Simulation summary

crystal; symmetry; case; method; result
alpha-Al2O3; R-3c; Hf on Al's site next to Mg on Al's site, charge +1, spin 1/2, about C1 symmetry, nucleus: Al with 6 O at 1.85 to 1.96 Å, 1.94 Å from the atom with the most spin; DFT-HSE06; "quadrupole coupling eQVzz/h of ²⁷Al 4.08 MHz; field-gradient asymmetry η 0.77; net spin on the atom (in its Voronoi cell) -0.004 electrons; net s spin on the atom (in its PAW sphere) -0.002 electrons; net p spin on the atom (in its PAW sphere) -0.003 electrons; net d spin on the atom (in its PAW sphere) -0.001 electrons"
AlN (aluminium nitride); -; vacancy–gallium complex (V_N–Ga_Al), charge -2, spin 1/2, about Cs symmetry, nucleus: Al with 4 N at 1.88 to 1.91 Å, 3.32 Å from the atom with the most spin, mean of 2 alike; DD-PBE0 on HSE06 geometries; "quadrupole coupling eQVzz/h of ²⁷Al -3.08 MHz; net spin on the atom (in its Voronoi cell) 0.006 electrons"